Simulation summary

[HISS] ordered Mg1.5Cd0.5SnO4 (C2/m, #12), Nb substituting for Sn, 1/4 substitution (remark: doubtful): calculated widest gap near the Fermi level = 2.066 eV
[r2SCAN meta-GGA] Ga1 S1 Se1 (P1, #1), neutral S vacancy (3-fold site), 36 atoms/cell: calculated widest gap near the Fermi level = 1.084 eV, calculated gap between filled and empty levels = 1.084 eV
[HSE06 hybrid DFT] Sr2CdO3 (Immm), neutral O interstitial, 30-atom cell: calculated widest gap near the Fermi level = 3.431 eV, calculated gap between filled and empty levels = 3.431 eV
[DD-r2SCANH] ordered GaP0.5As0.25Sb0.25 (P-4m2, #115): calculated widest gap near the Fermi level = 1.279 eV, calculated gap between filled and empty levels = 1.279 eV